Simulation summary

HfNbCN (P3m1) by PET-OMAD-S (machine-learned potential) -> compression modulus 252 GPa
trigonal Se by rev-vdW-DF2 -> compression modulus 24 GPa [lab value: bulk modulus = 7.9 GPa (298 K, isothermal, crystalline)]
Hf2TaNbC4 (Imm2) by PET-OMAD-S (machine-learned potential) -> compression modulus 260 GPa
ScLaBiAlO6 (R3) by CHGNet 0.3.0 (machine-learned potential) -> compression modulus 136 GPa
2H-SiC (P63mc), started as wurtzite by non-SCC DFTB (tight binding) -> compression modulus 195 GPa [lab value: SiC (cubic, F-43m): bulk modulus = 210 GPa (polycrystal, 293 K)]
HgH2 (P42/mnm) by PET-MAD-S 1.6 (machine-learned potential) -> compression modulus 6 GPa
Nb6AsP5 (Cm) by PET-MAD-S 1.6 (machine-learned potential) -> compression modulus 167 GPa
Cu4S2SeTe (R3m) by PET-OMAD-S (machine-learned potential) -> compression modulus 80 GPa